When the band of the Si-H stretch of SiH3 bonded to Ge (2 modes per cell) at the reacting site after the step Si2H6(g) → SiH3* + SiH3* (at two bonded surface atoms (bare Ge and bare Ge)) on otherwise H-passivated (110) surface of Si (A_cell = 1.3 nm²) is calculated with PBEsol (remark: not checked against measurements; the product may have lower forms; rough, from few k-points), the in-plane infrared intensity Ix + Iy per cell is 370 km/mol.
When the reactant complex (RC) for the ligand-exchange reaction IrF₆ + Al(C₂H₅)₃ → Ir(C₂H₅)F₅ + Al(C₂H₅)₂F in the gas phase (spin multiplicity 4) is calculated with PBE0-D3(BJ)//ωB97X-D3(BJ) (remark: not checked against measurements; strong spin-orbit coupling is left out), the enthalpy at 298 K with respect to the infinitely separated reactants is -261.3 kJ/mol.
When the surface reaction Sc(N(CH₃)₂)(ads) → Sc(ads) + N(CH₃)₂(ads) on Al₃Sc(111), Al/Sc-terminated is calculated with RPBE//rev-vdW-DF2 (remark: this method puts whole depositions too far uphill), the reaction energy with each species adsorbed separately is 0.93 eV.
When gaseous InI (name: indium monoiodide) is calculated with ωB97M-V without VV10//ωB97X-D3(BJ), the electric dipole moment is 3.19 D.
When the reaction RuO4 → RuO4* (in which the surface's Si-N bond parts) at a full inhibitor layer of butylamine (bound by BuNH2 → C4H11N*; 1.7 per nm²) on amorphous Si3N4 with 4.3 NH2 and 4.3 NH per nm² (1.16 nm² cell, gas at 10 Pa) is calculated with transition-state theory on optB88-vdW//r2SCAN+rVV10 (remark: not checked against measurements; from a constrained structure, not a true saddle; its edge-sharing tetrahedra may be unusually reactive; one patch of a glass that a learned potential made; the adsorbed precursor is ionized, so this holds only at about one per cell; the final products' energy is unknown; the slab has a lower form; with estimated vibrations), the log10 of net reaction events per site per second at 150 °C, disregarding competing reactions is -39.7, the log10 of net reaction events per site per second at 250 °C, disregarding competing reactions is -29.9 and the log10 of net reaction events per site per second at 350 °C, disregarding competing reactions is -24.3.
When the gas-phase dissociative ionization e⁻ + BCl2Br → BClBr + Cl⁺ + 2 e⁻ is calculated with PBE0-D3(BJ)//ωB97X-D3(BJ) (remark: not checked against measurements), the thermodynamic threshold (T = 0 K) is 17.96 eV.
When N on O's site in HfSiO4 (space group I41/amd) (charge 0, spin 1/2, about Cs symmetry, nucleus: O with 1 Si at 1.62 Å and 2 Hf at 2.11 to 2.26 Å, 2.81 Å from the atom with the most spin, mean of 2 alike) is calculated with PBEsol on HSE06 geometries, the a_iso(¹⁷O) is -1.27 MHz, the axial component of the ¹⁷O hyperfine tensor, (A∥ − A_iso)/2 is -3.63 MHz and the Voronoi atomic spin population ρ is 0.020 electrons.
When a surface Hf atom (bonded to 4 O, and to 2 F of the adsorbate; 0.8 Å below the adsorbate-free surface's top heavy atom) beside reacted WF6 (split into F5OW (with O from the slab, on Hf) and F (on Hf)) on clean monoclinic HfO₂(001) surface (adsorption density 0.95 nm⁻²) is calculated with PBEsol ΔSCF on r2SCAN+rVV10 geometries (remark: its lab check passed, but had no case like this; the surface is metastable, as it has a lower form; other products may be lower; less sure for a transition metal in a compound), the binding energy offset of the hafnium 4f7/2 photoemission peak from the substrate's own peak is 0.26 eV.